First-principles data

Task: estimate the PBEsol result for the (100) surface of AuCu in I41/amd (11.3 Å film).
Answer: vacuum work function 4.77 eV

Q: What does r2SCAN give for a (110) film of HfCu2In (about 9 Å thick, with Co for the outermost Cu) (remark: doubtful)?
A: The magnetization M is 0.14 Bohr magnetons per atom.